Q: What does transition-state theory on optB88-vdW//r²SCAN+rVV10 give for the reaction Hf(OiPr)4 → C12H27HfO4* + H* (by C-H scission; Hf(OiPr)4 = tetraisopropoxohafnium) at a full inhibitor layer of aniline (bound by aniline → C6H6N* + ½ H2; 2.7 per nm²) on bare W(110) surface (10 Pa gas pressure, 1.48 nm² cell) (remark: not checked against measurements; with estimated vibrations)?
A: The log10[k(250 °C)/s⁻¹] for the adsorbed precursor state reacting is -3.2.

Q: What does transition-state theory on HSE06-D3(BJ)//r²SCAN+rVV10 give for the reaction O-H* + HfCp(OMe)3 → O-Hf(C5H5)(OMe)2* + MeOH (HfCp(OMe)3 = (cyclopentadienyl)trimethoxohafnium) at a full inhibitor layer of bis(dimethylamino)dimethylsilane (bound by SiMe2(NMe2)2 + H* → SiC4H12N* + C2H7N; 1.7 per nm²) on a-HfO2 (6.7 OH/nm²) (10 Pa gas pressure, 1.19 nm² cell) (remark: not checked against measurements; from a constrained structure, not a true saddle; includes a rearrangement of the surface; one patch of a glass that a learned potential made; the top may be a constrained point on the way into the layer; with estimated vibrations)?
A: The log10[k(250 °C)/s⁻¹] for the adsorbed precursor state reacting is 0.5.

Q: What does transition-state theory on ωB97M-V//r²SCAN+rVV10 give for the reaction Mo(PhEt)(PhEt·H)* + H2 → Mo(PhEt·H)(H2)* + PhEt (with the co-reactant's H-H bond parted) on amorphous SiO2 with 4.1 OH per nm², carrying the product of O-H* + Mo(PhEt)2 → O-Mo(PhEt)(PhEt·H)* (1.45 nm² cell, gas at 10 Pa) (remark: not checked against measurements; a lower path may exist; one patch of a glass that a learned potential made; the precursor's own reaction is doubtful; the slab has a lower form)?
A: The log10[k(250 °C)/s⁻¹] for the adsorbed precursor state reacting is 0.5.

Q: What does transition-state theory on rev-vdW-DF2//r²SCAN+rVV10 give for the reaction [C4H9S]* + MoO2Br2 → Br* + [C4H9S]MoO2Br* at a full inhibitor layer of butanethiol (bound by BuSH → C4H9S* + ½ H2; 5.9 per nm²) on bare Mo(110) surface (10 Pa gas pressure, 1.54 nm² cell) (remark: not checked against measurements; from a constrained structure, not a true saddle; the adsorbed precursor is ionized, so this holds only at about one per cell; the top may be a constrained point on the way into the layer; with estimated vibrations)?
A: The log10[k(400 °C)/s⁻¹] for the adsorbed precursor state reacting is -4.0.

Task: estimate the transition-state theory on optB88-vdW//r²SCAN+rVV10 result for the reaction Hf(NMe2)4 → Hf(NMe2)3* + NMe2* (Hf(NMe2)4 = tetrakis(dimethylamido)hafnium) at a full inhibitor layer of CF3C2H4SH (bound by CF3C2H4SH → C3H4SF3* + ½ H2; 5.7 per nm²) on bare Ru(0001) surface (10 Pa gas pressure, 1.57 nm² cell) (remark: not checked against measurements; a surface atom is drawn up, over an unknown barrier; from a constrained structure, not a true saddle; the inhibitors move aside, over an unknown barrier; with estimated vibrations).
Answer: log10[k(250 °C)/s⁻¹] for the adsorbed precursor state reacting -59.2

Q: What does transition-state theory on optB88-vdW//r²SCAN+rVV10 give for the reaction Ru(tmm)(CO)3 → Ru(tmm)(CO)2* + CO* (Ru(tmm)(CO)3 = tricarbonyl(trimethylenemethane)ruthenium) at a full inhibitor layer of octylphosphonic acid (bound by OctPO3H2 → PC8H18O3* + ½ H2; 5.4 per nm²), less one molecule per cell, on bare Cu(111) surface (10 Pa gas pressure, 1.48 nm² cell) (remark: not checked against measurements; a structure isn't fully relaxed; a surface atom is drawn up, over an unknown barrier; from a constrained structure, not a true saddle; the inhibitors move aside, over an unknown barrier; the reference layer relaxed to a lower form; with estimated vibrations)?
A: The log10[k(250 °C)/s⁻¹] for the adsorbed precursor state reacting is -22.9.

Task: estimate the transition-state theory on optB88-vdW//r²SCAN+rVV10 result for the reaction TiCl4 → TiCl4* (between the inhibitors) at a full inhibitor layer of acetylacetone (enol) (bound by Hacac → C5H7O2* + ½ H2; 3.4 per nm²), less one molecule per cell, on pristine TiN(100) (10 Pa gas pressure, 1.78 nm² cell) (remark: not checked against measurements; from a constrained structure, not a true saddle; the adsorbed precursor is ionized, so this holds only at about one per cell; the top may be a constrained point on the way into the layer; with estimated vibrations).
Answer: log10[k(250 °C)/s⁻¹] for the adsorbed precursor state reacting 10.4

Task: estimate the transition-state theory on HSE06-D3(BJ)//r²SCAN+rVV10 result for the reaction O-H* + Ru(EtCp)(NC4H4) → O-Ru(NC4H4)* + EtCpH (Ru(EtCp)(NC4H4) = (ethylcyclopentadienyl)(pyrrolyl)ruthenium) on a-Al2O3 (7.2 OH/nm²) (10 Pa gas pressure, 1.11 nm² cell) (remark: r2SCAN+rVV10 missed its lab check on sticking probabilities; a lower path may exist; one patch of a glass that a learned potential made; the slab has a lower form).
Answer: log10[k(250 °C)/s⁻¹] for the adsorbed precursor state reacting -15.3